Computed values

When the (B_C + Mg_C) complex in diamond (C) (defect charge -1, point group C3v) is calculated with PBEsol at r²SCAN's lattice, the mean B–C distance (defect B to 3 C neighbours) is 1.517 Å.
When the (B_Si + Cl_C) complex in 4H-SiC [#186] (4H host, C1-symmetric defect of net charge +1) is calculated with DFT (r2SCAN), the mean B–C distance (defect B to 3 C neighbours) is 1.647 Å and the net μ_spin is 1 μB.